First-principles data

| Formula | System | Functional | Distance from Cd to C (the 4 nearest C) [Å] | Stretching force constant between Cd and C (the 4 nearest C) [eV/Å²] |
|---|---|---|---|---|
| cubic diamond (C) | substitutional Cd impurity (Cd_C), defect charge of -2 | r²SCAN | 1.91 | 26.2 |